{"compound": "an As vacancy near the interface of pseudomorphic In0.5Al0.5As on In0.5Ga0.5As(001)", "system": "3.7 Å into the In0.5Ga0.5As from interface 1, at a site bonded to 2 Ga + 2 In", "method": "HSE06", "remark": "one site in one model; one charge is only metastable; this method missed its lab check", "vertical charge transition level above the In0.5Ga0.5As VBM (charge +1 → 0) [eV]": 1.20, "reorganization energy in the final charge state, q = +1 → 0 [eV]": 0.42, "vertical charge transition level above the In0.5Ga0.5As VBM (charge 0 → +1) [eV]": 0.37, "reorganization energy in the final charge state, q = 0 → +1 [eV]": 0.41, "mass-weighted atomic displacement on charge capture or emission, ΔQ (+1/0) [amu^½ Å]": 5.9}